Simulation summary

formula & symmetry & system & method & remark & result \\
\hline
dissociation of adsorbed CH$_{3}$C(CH)CC(CH)CH$_{3}$ into adsorbed CH$_{3}$C(C)CC(CH)CH$_{3}$ and H on Ru(10$\bar{1}$1) & - & - & r2SCAN+rVV10//rev-vdW-DF2 & the same calculation in rev-vdW-DF2 missed its lab check & activation energy from the adsorbed reactant 0.67 eV \\
gas-phase reaction RuI3 → RuI2 + I & - & - & a collision-limit estimate on ωB97M-V//PBE0-D3(BJ) & not checked against measurements; spin-orbit coupling is treated only roughly & upper-bound log10 k(p→∞) at 200 °C, with k in s⁻¹ 0.6; upper-bound log10 k(p→∞) at 300 °C, with k in s⁻¹ 3.2; upper-bound log10 k(p→∞) at 400 °C, with k in s⁻¹ 5.0 \\
CHNH$_{2}$_ads → CNH$_{2}$_ads + H_ads on silicon-terminated CoSi$_{2}$(111) & - & - & optB88-vdW//rev-vdW-DF2 & not checked against measurements & surface reaction energy ΔE, each adsorbate in its own cell 0.09 eV \\
clean TiN(100) & - & N atom (bonded to 2 C and Zr, and to Ti of the surface; N-C 1.46 to 1.47 Å, N-Zr 2.33 Å, N-surface Ti 2.26 Å; one of 2 alike) of intact adsorbed ZrCp(NMe2)3, θ = 0.86 nm⁻² & r2SCAN ΔSCF on r2SCAN+rVV10 geometries & its lab check passed, but had no case like this & N 1s BE shift from the substrate line (initial-state part only) 0.75 eV \\
reaction 2 MoOF4(g) + 3/2 SiH4(g) → Mo(s) + MoO2F2(g) + 3/2 SiF4(g) + 3 H2(g) & - & - & CCSD(T) with measured sublimation enthalpies & - & ΔH$_{rxn}$(298 K) -8.39 eV \\
amorphous InGaZnO4 of low density (5.24 g/cm³) & - & O atom (bonded to 1 In, 1 Ga and 1 Zn; 3.53 Å from the defect) at interstitial H (charge -1; as H on metal; nearest metals Zn at 1.6 Å, Zn at 1.7 Å, In at 3.3 Å, Zn at 3.4 Å and Zn at 3.4 Å) & DFT (r2SCAN) & not checked against measurements; a learned potential made the glass; usually not the lowest form at this charge; without the cell's charged background, about 0.2 eV higher per unit of positive charge; with the core hole its sign may differ & initial-state ΔBE(O 1s) vs. the O mean in the defect-free film -0.49 eV; initial-state O 1s core-level binding energy shift relative to the same atom in the defect-free structure -0.33 eV \\
monoclinic HfO2 & P21/c & interstitial C, net spin 0 μB at charge +4 and 1 μB at charge +3, in a metastable form at charge +3 & hybrid DFT (HSE06) & one charge is never the lowest (negative U); from an extrapolated curve; such values missed their lab check & ΔE$_{rel}$ at q = +3, initial geometry q = +4 1.04 eV; Huang–Rhys factor in charge state +3, starting from the geometry of charge state +4 31 \\
tantalum mononitride & P$\bar{6}$m2 & WC structure, uniaxial tensile stress along [0001] superimposed on a constant 2 GPa hydrostatic tension, stress and strain measured from the hydrostatically prestressed state & DFT (r2SCAN) & - & transverse strain ε_[2$\bar{1}$$\bar{1}$0] under an applied tensile strain of 15% -1.5 % \\